| Formula | Symmetry | System | Method | Remark | Result |
|---|---|---|---|---|---|
| BaTiO3 | Amm2 | +4.5% uniaxial strain along [100], other dimensions held | DFT-PBE | - | strain-induced change in total energy 18.31 meV per atom; tension-positive uniaxial stress 9.408 GPa |
| NbZrN2 | I41/amd | +3% biaxial strain in the (001) plane, other dimensions held | optB88-vdW | doubtful: it includes the strain energy of another functional's geometry | strain-induced change in total energy -9.708 meV per atom |
| Al3InN4 | Cm | +1.5% uniaxial strain along [010] | PET-MAD-S 1.6 (machine-learned potential) | - | strain-induced change in total energy 2.374 meV per atom; tension-positive uniaxial stress 4.235 GPa |
| CrVO4-type PVO4 | Cmcm | -3.6% uniaxial strain along [100], other dimensions held | PET-OMat-S (machine-learned potential) | not the ground state | strain-induced change in total energy 13.31 meV per atom; tension-positive uniaxial stress -10.86 GPa |
| GaB4N3P2 | R3m | +2% biaxial strain in the (0001) plane | GFN1-xTB (tight binding) | - | strain-induced change in total energy 9.413 meV per atom; average in-plane stress (tensile positive) 7.567 GPa |
| P | - | sheet, +1.6% biaxial strain in its plane | DFT-PBE | - | strain-induced change in total energy 4.598 meV per atom; average in-plane stress σ2D (+ tensile, − compressive) 1.192 N/m |
| KMgSb | P4/nmm | -3% biaxial strain in the (001) plane, other dimensions held | PET-OMat-S (machine-learned potential) | - | strain-induced change in total energy 11.50 meV per atom; average in-plane stress (tensile positive) -1.980 GPa |
| Ca2SnO4 | Pbam | +2.4% shear strain between [100] and [010] | DFT-PBEsol | - | strain-induced change in total energy 1.664 meV per atom; τ 1.705 GPa |
| tetragonal TiSrO3 | I4/mcm | -1.5% biaxial strain in the (001) plane | DFT-PBEsol | - | strain-induced change in total energy 5.872 meV per atom; average in-plane stress (tensile positive) -5.136 GPa |
| Cd4Te3Se | P-43m | -3% biaxial strain in the (111) plane | PBE+D3(BJ) | - | strain-induced change in total energy 12.91 meV per atom; average in-plane stress (tensile positive) -2.090 GPa |
| wurtzite ZnO | P63mc | +1.5% biaxial strain in the (0001) plane, other dimensions held | SevenNet-0 (machine-learned potential) | - | strain-induced change in total energy 5.137 meV per atom; average in-plane stress (tensile positive) 4.301 GPa |
| SnGeSi4 | Cm | +1.6% uniaxial strain along [100] | MACE-MPA-0 (machine-learned potential) | - | strain-induced change in total energy 1.941 meV per atom; tension-positive uniaxial stress 1.561 GPa |
| FeSe | - | two-dimensional (2D) nanosheet, +0.5% biaxial strain in its plane | MACE-MPA-0 (machine-learned potential) | - | strain-induced change in total energy 0.295 meV per atom; average in-plane stress σ2D (+ tensile, − compressive) 0.288 N/m |
| Pd6GeSi2 | P-6 | -3% biaxial strain in the (0001) plane | MACE-MPA-0 (machine-learned potential) | - | strain-induced change in total energy 12.43 meV per atom; average in-plane stress (tensile positive) -4.671 GPa |
| W2TaO8 | Amm2 | -0.8% uniaxial strain along [010] | PET-OMat-S (machine-learned potential) | - | strain-induced change in total energy 0.855 meV per atom; tension-positive uniaxial stress -2.876 GPa |
| GaTe | - | two-dimensional (2D) nanosheet, +1.2% biaxial strain in its plane | DFT-PBE | - | strain-induced change in total energy 2.243 meV per atom; average in-plane stress σ2D (+ tensile, − compressive) 0.783 N/m |